Calculated properties

BaSrMnO$_4$H in P2$_1$, #4; r²SCAN+rVV10; mass per unit volume 5.46 g/cm3; cohesive energy (E$_{coh}$) 5.16 eV per atom
FeRhO$_4$ (iron rhodium oxide) in Cmmm, #65; r²SCAN+U; formation energy per atom -1.17 eV per atom
KFe$_2$S$_2$ (potassium iron sulfide) in I4/mmm, #139; DFT-HSE06; calculated VBM–CBM gap 1.38 eV
Cu$_3$Mn$_4$ThO$_{12}$ (copper manganese thorium oxide) in Im$\bar{3}$, #204; DFT-HSE06; Heyd–Scuseria–Ernzerhof (HSE06) energy gap E$_g$ 0.00 eV
RbSiF5 in R32; DFT-HSE06; calculated VBM–CBM gap 8.83 eV
Sr4As2O in I4/mmm; DFT-HSE06; magnetic moment 0.00 μB/atom
In$_4$Se$_3$ (indium selenide) in Pnnm, #58; r²SCAN+rVV10; V/N 27.7 A^3/atom
NaLiS (sodium lithium sulfide) in P4/nmm, #129; r²SCAN+rVV10; mass per unit volume 2.00 g/cm3; energy relative to competing phases -16 meV atom⁻¹; cohesive energy (E$_{coh}$) 3.35 eV per atom
MoSiO$_5$ in Cc, #9; DFT-r2SCAN; magnetic moment 0.00 μB/atom
B2TeO5 in C2; DFT-r2SCAN; calculated direct gap E$_g$^dir 4.09 eV
Be$_4$Ti$_2$B$_2$C$_3$ in R$\bar{3}$m, #166; r²SCAN+rVV10; magnetic moment 0.00 μB/atom
KLaS$_4$ (potassium lanthanum sulfide) in I$\bar{4}$2d, #122; DFT-r2SCAN; magnetic moment 0.00 μB/atom
Al$_3$BN$_4$ in I$\bar{4}$2m, #121; DFT-r2SCAN; magnetic moment 0.00 μB/atom
CoMn$_2$O$_6$ (cobalt manganese oxide) in P4$_2$/mnm, #136; r²SCAN+U; calculated VBM–CBM gap 0.49 eV
MnReF$_6$ (manganese rhenium fluoride) in R$\bar{3}$, #148; DFT-r2SCAN; μ0H_a (r2SCAN, self-consistent) -67.7 T; self-consistent r2SCAN magnetic hardness parameter 0.00; upper bound on the magnetic energy product calculated self-consistently with r²SCAN 0 kJ/m³; μ_0M (r2SCAN) 0.21 T
ilmenite-type TiZnO$_3$; r²SCAN+U; V/N 10.3 A^3/atom
CO$_2$BrCl in P2$_1$, #4; HSE06+D3; V/N 22.8 A^3/atom
CaTcO$_3$ (calcium technetium oxide) in Pnma, #62; DFT-HSE06; maximum local magnetic moment 1.63 Bohr magnetons; μ_0M_s 0.00 T; lowest energy among non-FM spin configurations, referenced to FM -198 meV per magnetic atom
NaMnTiF$_6$ (sodium manganese titanium fluoride) in P$\bar{3}$1c, #163; DFT-r2SCAN; formation energy per atom -3.24 eV per atom
rhombohedral Sb$_2$Te$_3$ in R$\bar{3}$m, #166; DFT-HSE06; calculated direct gap E$_g$^dir 0.58 eV
KGeBr$_3$ in Imma, #74; r²SCAN+rVV10; formation energy per atom -1.13 eV per atom
Cs2HgBr2Cl2 in I4/mmm; DFT-HSE06; calculated VBM–CBM gap 2.53 eV
intermetallic MnInSn in P4/nmm, #129; DFT-PBE; V/N 21.8 A^3/atom
BaRhSi in P4/nmm; DFT-r2SCAN; mass per unit volume 5.26 g/cm3; energy relative to competing phases -55 meV atom⁻¹; cohesive energy (E$_{coh}$) 4.89 eV per atom; density of states at the Fermi energy 0.45 per eV per atom